Computed values

Calculations on orthorhombic MgAu2 [Cmcm, #63] with r²SCAN yield a lightness (L*) of 89, a CIE a* of 0.00, a colour coordinate b* of 8 and a C* value in CIELAB color space of 8.